Calculated properties

hydroxylated monoclinic ZrO2(-111), with 4.5 bridging OH per nm², surface Zr atom (bonded to 6 O, and to O of the adsorbate; 1.3 Å below the adsorbate-free surface's top heavy atom) beside the adsorbed product of the step O-Hf(NEtMe)3* + H2O → O-Hf(NEtMe)2(OH)* + HNEtMe (earlier: Hf(NEtMe)4 binds at O-H and loses NEtMe as HNEtMe), coverage 0.75 per nm² by PBEsol ΔSCF on r2SCAN+rVV10 geometries (remark: its lab check passed, but had no case like this; the product may have lower forms; less sure, as electrons probably drifted into a level that the hole pulls down; less sure for a transition metal in a compound) => core-level Zr 3d5/2 binding-energy shift (relative to the substrate's own line) 0.27 eV